Calculated properties

## missing O atom near the interface of amorphous La2O3 with amorphous SiO2, 6.0 Å into the amorphous SiO2 from interface 1, at a site bonded to 2 Si
HSE06 results
remark: one site in one model; this method missed its lab check
Fermi contact coupling of 29Si at the atom carrying the most spin, charge state -1: -1041.8 MHz

## an O vacancy near the interface of SiO2 on Si3N4 (model 2), 0.6 Å into the amorphous SiO2 from interface 1, at a site bonded to 2 Si
HSE06 results
remark: one site in one model; this method missed its lab check
Fermi contact coupling of 29Si at the atom carrying the most spin, charge state +1: -1155.7 MHz

## a regular Si-Si bond with added 2 Cl near the interface of SiO2 on Si(001) (model 2), 1.9 Å into the Si from interface 1
HSE06 results
remark: one site in one model; the defect moves or rebonds away from this site; this method missed its lab check
Fermi contact coupling of 29Si at the atom carrying the most spin, charge state -1: -81.1 MHz

## near-interface Si vacancy, SiO2 on relaxed (001) Si0.5Ge0.5, 8.9 Å into the Si0.5Ge0.5 from interface 2, at a site bonded to 2 Ge + 2 Si
HSE06 results
remark: one site in one model; this method missed its lab check
Fermi contact coupling of 29Si at the atom carrying the most spin, charge state -3: -411.8 MHz

## V_Si near the interface of HfO2/SiO2 on Si(110), 0.8 Å into the Si from interface 1, the upper (110) face of Si against SiO2, at a site bonded to 1 O + 3 Si
HSE06 results
remark: one site in one model; this method missed its lab check
Fermi contact coupling of 29Si at the atom carrying the most spin, charge state +1: -232.4 MHz